[hybrid DFT (HSE06)] bixbyite yttria, Si_{i} migration, 4+ charge state (remark: this method missed its lab check): energy barrier for migration in three dimensions = 3.18 eV
[r²SCAN+rVV10] WO0.128S1.872 (space group R3m), configurationally random alloy: mean W–S NN distance = 2.41 Å, mean W–O NN distance = 2.07 Å
[DFT (r2SCAN)] YFe6Ga6(101) (space group Immm), a half layer of Ga termination above YFe2Ga2: work function = 3.97 eV
[r²SCAN with HSE06 band edges] BaPt2S3 (space group P41212), H_{i} defect, growth conditions most conducive to defect formation: midgap formation energy = 1.58 eV
[r²SCAN with HSE06 band edges] ordered Mg0.5Zn0.5Se0.5S0.5 (space group P3m1), Li_{Zn} defect: acceptor ionization energy (0/−) = 0.57 eV, (0/−) acceptor level below the conduction band = 2.29 eV
[r²SCAN+rVV10 with HSE06 band edges] β-indium monoselenide (space group P63/mmc), Br_{Se} defect: (+/0) donor level above the valence band = 1.18 eV, donor ionization energy (+/0) = 0.02 eV
[r²SCAN with HSE06 band edges] ε-indium(III) sulfide, Zn_{In} defect: (3+/−) transition level above the valence band = 0.67 eV, (3+/−) transition level below the conduction band = 0.72 eV
[hybrid DFT (HSE06)] sapphire (aluminum oxide), nearest-neighbor C_{Al}–Hf_{Al} pair (remark: C_Al–Hf_Al(0) has rearranged away from the named sites; C_Al–Hf_Al(-2) has rearranged away from the named sites): (0/2−) transition level above the valence band = 5.87 eV, (0/2−) transition level below the conduction band = 2.24 eV